Computed values

* Ba$_2$Na$_2$SeSF$_2$ [Imma]: HSE06 theoretical band gap 4.04 eV
* Hf$_2$NbTe$_6$ [C2/m], ultrathin sheet, 1 layer thick: HSE06+D3(BJ) theoretical band gap 0.00 eV
* TeAsCl [P6$_3$mc]: HISS theoretical band gap 1.90 eV
* HfTiMoPd [P4mm]: HSE06 theoretical band gap 0.00 eV
* Ti$_3$Se$_2$ [I4/mmm]: rVV10 theoretical band gap 0.00 eV
* Ti$_4$Mo$_3$(10-11) surface [R-3m], 11.3 Å thick layer: PBEsol theoretical band gap 0.00 eV
* CuAlSeTe [Cc]: WC theoretical band gap 1.11 eV
* NiSe$_2$ [P-3m1]: HISS theoretical band gap 0.00 eV
* La$_2$Sc [R32]: PBEsol theoretical band gap 0.00 eV
* triclinic SnAg2BeTeS3 [P1, No. 1]: r2SCANh theoretical band gap 1.77 eV
* BaSr$_2$RhO$_5$(100) surface [Immm], 3.8 Å thick layer: HSEsol theoretical band gap 1.48 eV
* Ta2WCu [P4/mmm], (110) surface, 6.9 Å film: HSE06 theoretical band gap 0.00 eV
* Hf$_2$AlGa$_5$ [Cmmm]: BEEF-vdW theoretical band gap 0.00 eV
* BaPd$_2$P$_4$(100) surface [I4/mmm], 13.6 Å thick layer: HSE06 theoretical band gap 0.00 eV
* KTl, slab cut parallel to the (11-20) plane, around 11 angstroms thick, outermost thallium swapped out for indium: HSE06 theoretical band gap 0.00 eV
* RbLiCl$_2$(100) surface [P4/nmm], 7.1 Å thick layer: PBEsol theoretical band gap 4.78 eV
* MgCdZn$_3$Te$_5$(010) surface [Imm2], 8.8 Å thick layer: PBEsol theoretical band gap 1.80 eV
* AuCoS2 [R-3m]: PBEsol theoretical band gap 0.21 eV
* Th2NSbO [I-4m2]: PBEsol theoretical band gap 0.40 eV
* Ta$_2$Ni$_3$Ge [P6$_3$/mmc]: HSE12 theoretical band gap 0.00 eV
* pseudo-scheelite CsO$_4$I: r2SCAN+rVV10 theoretical band gap 3.30 eV
* ScFe$_4$P$_2$(100) surface [P4$_2$/mnm], 10.2 Å thick layer: PBEsol+DMFT theoretical band gap 0.00 eV
* Mg$_4$Au$_2$Sn [R-3m]: HSE06 theoretical band gap 0.00 eV
* MgTaGe, slab cut parallel to the (001) plane, around 14 Å in thickness, indices relative to the ordered structure's axes, outermost Mg exchanged for Cd: HSE06 theoretical band gap 0.00 eV